amorphous SiO₂ film surface with an areal OH density of 4.1/nm², reaction O-H* + Ta(NMe2)5 → O-Ta(NMe2)4* + HNMe2 (Ta(NMe2)5 = pentakis(dimethylamido)tantalum) at a full inhibitor layer of bis(dimethylamino)dimethylsilane (bound by SiMe2(NMe2)2 + H* → SiC4H12N* + C2H7N; 2.1 per nm²), 1.45 nm² surface unit cell, gas-phase pressure of 10 Pa
functional: transition-state theory on rev-vdW-DF2//r²SCAN+rVV10
remark: not checked against measurements; an unconfirmed saddle; one patch of a glass that a learned potential made; the slab has a lower form; with estimated vibrations
Arrhenius activation energy of the reaction from the adsorbed state (250 °C): 1.50 eV
log10 of the rate constant of the reaction from the adsorbed state in s⁻¹ (250 °C): -4.5
log10 of the reverse rate constant in s⁻¹ (250 °C): 10.5
log10 of the reaction probability per collision (250 °C): -18.0

amorphous 1:2:1 indium-gallium-zinc oxide, O atom (bonded to 1 In, 1 Ga and 1 Zn; 2.84 Å from the defect) at an O vacancy (charge +2; the missing O was bonded to 2 Ga and 1 Zn; nearest metals Zn at 2.1 Å, Ga at 2.7 Å, Ga at 2.9 Å, Ga at 3.3 Å and Ga at 3.3 Å)
functional: HSE06 on r²SCAN geometries
remark: such values missed their lab check; a learned potential made the glass; includes a lasting rearrangement of the glass
quadrupole coupling C_Q of ¹⁷O: 5.55 MHz

substitutional Ga on the Al site at the 180° domain wall lying in the (213̄0) plane of wurtzite AlN, IDB* inversion domain boundary, kinks every 2½ unit cells, wall step by motion of these kinks, defect charge 0, 1 defect per 123 Å² of wall
functional: LDA on r²SCAN+rVV10 geometries
remark: not checked against measurements
barrier for the wall to step through the defect (easier direction): 1.441 eV
barrier for the wall to step through the defect (harder direction): 1.441 eV
highest overall climb for the wall to pass the defect (easier direction): 1.557 eV
highest overall climb for the wall to pass the defect (harder direction): 1.557 eV
barrier for the same area of wall without the defect: 1.448 eV

Al-doped rutile TiO₂ with 2 Al replacing Ti and 1 O vacancy per 16 formula units, lowest arrangement found, (101) film strained 50% of the way to the lattice of SnO2, space group P1, the ideal rutile cell's axes, single domain at 0 K and fixed strain
functional: r²SCAN+rVV10 with PBEsol's Born charges and ε∞
remark: this method missed its lab check; the rutile cell can't hold a distortion that may lower it; for one orientation of the dopants; the cell is polar, so this may be a frozen ferroelectric's response; undoped rutile TiO2 comes out much too soft
mean static permittivity: 105
static permittivity normal to the film: 139
static permittivity along a: 80.3
static permittivity along b: 86.1
static permittivity along c: 148

the reaction SiH3Br* → SiH2Br* + H* on Si-terminated Mo3Si(110)
functional: harmonic transition-state theory on optB88-vdW//rev-vdW-DF2
remark: the same calculation in rev-vdW-DF2 missed its lab check on barriers; it probably has a faster way to split
log10 of the forward rate constant in s⁻¹ (200 °C): 10.7
log10 of the forward rate constant in s⁻¹ (300 °C): 11.2
log10 of the forward rate constant in s⁻¹ (400 °C): 11.5
log10 of the reaction probability per collision from the gas (300 °C): 0.0

one Pd atom on substrate-free monolayer 1H-WSe₂ with an isolated O_Se point defect in the top Se sublayer
functional: rev-vdW-DF2 on r²SCAN+rVV10 geometries
remark: the same calculation in r2SCAN+rVV10 missed its lab check
binding energy (at its deepest site, against the free atom, positive if bound): 1.97 eV
energy relative to the free atom (at the transition state for passing through): 1.61 eV
energy relative to an adatom on the pristine sheet (at its deepest site): -0.01 eV
energy relative to an adatom on the pristine sheet (at the transition state for passing through): 3.57 eV

Ge(100)-(2×1), with one H on each dimer atom, band of the symmetric C-H stretch of CH2 bonded to C and N (2 modes per cell) at the reacting site after the step Ge-H* + Hf(NEtMe)4 → Ge-Hf(NEtMe)3* + HNEtMe, 1.3 nm² cell
functional: rev-vdW-DF2
remark: not checked against measurements; the product may have lower forms
infrared intensity (per cell, field normal to the surface): 13 km/mol

Ag in hcp Ru at the symmetric tilt grain boundary with boundary plane (101̄2) and rotation axis [12̄10], substitutional at the most open Ru site, one solute per 0.69 nm²
functional: r²SCAN
remark: this method missed its lab check
segregation energy from a substitutional site in bulk Ru (negative if bound): -0.64 eV